Simulation summary

Crystal & Case & Method & Remark & Transition level above valence band of monoclinic HfO2 (+4/+3) [eV] \\
\hline
an O vacancy with 2 N in place of 2 O beside it near the interface of monoclinic HfO2(001) on amorphous SiO2 & 0.2 Å into the monoclinic HfO2 from interface 1 & HSE06 & one site in one model; a metastable level; involves a charge at which two N have bonded as N2 or its anion; a nearby site is lower; a lower state of another sort isn't counted; the defect moves or rebonds away from this site; includes a wider rearrangement of the stack; this method missed its lab check & 1.98 \\